Crystal, Symmetry, System, Theory, Result
In6As5Sb, #115, -, GGA-PBEsol, elastic constant C44 32.81 GPa; Poisson's ratio (Hill average) 0.298; Vickers hardness (empirical estimate) 3.741 GPa; longitudinal speed of sound in a polycrystal 3.918 km/s; transverse speed of sound in a polycrystal 2.101 km/s; elastic Debye temperature 226.8 K
Rh-Sn compound RhSn2, #140, "(110) plane strained biaxially by +3%, remaining dimensions unchanged", MS-B86bl, "density of states within about 0.2 eV of the Fermi level 0.430 states/eV per atom; energy relative to the unstrained cell 28.89 meV/atom; mean in-plane stress, positive in tension 7.236 GPa"
Ca2ZnO3, Pnma, -, HSE, calculated band gap 4.67 eV
Ba-In-Ga compound BaInGa3, #119, biaxially strained by +2% in the (001) plane, GGA-PBEsol, volume 24.0 Å³ per atom